Simulation summary

compound, symmetry, case, theory, remark, electron affinity [eV]
MgO, -, "(110) film, about 10 Å thick, with Zn for the outermost Mg", GGA-PBEsol, -, 4.54
2H-WSSe, P63mc, "sheet, 2 layers", PBE+D3(BJ), doubtful, 3.29
ordered Mg0.5Zn0.5O (11-20) surface, "R-3m, no. 166", film thickness 6.1 Å, HSE, -, 3.40
In4GaPAs4 (100) surface, "I-4m2, no. 119", film thickness 8.4 Å, AM05, -, 3.80
HfC, P63/mmc, "(0001) surface, 4.6 Å film", WC, -, 3.00
zinc blende aluminum monophosphide (110) surface, "F-43m, no. 216", film thickness 7.7 Å, DFT-LDA, -, 4.60
BaNa2S2 (11-20) surface, "P-3m1, no. 164", film thickness 13.6 Å, r²SCAN, -, 1.52
BiSbTe3, -, freestanding sheet, GGA-PBEsol, -, 4.37